Calculated properties

When monoclinic ordered In$_{0.25}$Ga$_{0.75}$Se [Cm] is calculated with SevenNet-l3i5+D3(BJ) (machine-learned potential), the ΔE$_{f}$ is -0.53 eV atom⁻¹.
When K2AgVS4 [Fddd] is calculated with DFT (LDA) (remark: doubtful: it includes the strain energy of another functional's geometry), the ΔE$_{f}$ is -1.08 eV atom⁻¹.
When rhombohedral ZnSnO$_{3}$ [R-3c] is calculated with DFT-HSE06, the ΔE$_{f}$ is -1.60 eV atom⁻¹.
We ran PET-OMat-S (machine-learned potential) on HfTaNbTe6 [Cm] (remark: doubtful: it includes the strain energy of another functional's geometry) and found that its ΔE$_{f}$ is -0.52 eV atom⁻¹.
When rhombohedral YZrP$_{2}$ [R-3m] is calculated with DFT-HSE06 (remark: doubtful: it includes the strain energy of another functional's geometry), the ΔE$_{f}$ is -1.70 eV atom⁻¹.
We ran LAK on rhombohedral RhSb$_{3}$Se$_{8}$ [R-3m] (remark: doubtful: it includes the strain energy of another functional's geometry) and found that its ΔE$_{f}$ is -0.18 eV atom⁻¹.
We ran optB88-vdW on TaWS3Te [Cm] and found that its ΔE$_{f}$ is -0.90 eV atom⁻¹.
We ran vdW-DF-cx on monoclinic Ag$_{4}$Cu$_{3}$ [C2/m] (remark: doubtful: it includes the strain energy of another functional's geometry) and found that its ΔE$_{f}$ is 0.08 eV atom⁻¹.
When orthorhombic CdHg$_{6}$SeTe$_{6}$ [Imm2] is calculated with r²SCAN+D3(BJ)-ATM+SOC (remark: doubtful: it includes the strain energy of another functional's geometry), the ΔE$_{f}$ is -0.27 eV atom⁻¹.
We ran rMS-RPBEl on ZrSnS3Se [Pmn21] (remark: doubtful: it includes the strain energy of another functional's geometry) and found that its ΔE$_{f}$ is -0.83 eV atom⁻¹.
When trigonal CoPt$_{2}$Ni$_{2}$Si$_{4}$ [P3m1] is calculated with DFT-r2SCAN, the ΔE$_{f}$ is -0.30 eV atom⁻¹.
When tetragonal In$_{2}$Ga$_{3}$AlSb$_{6}$ [P-4m2] is calculated with PBEsol+D3(BJ) (remark: doubtful: it includes the strain energy of another functional's geometry), the ΔE$_{f}$ is -0.01 eV atom⁻¹.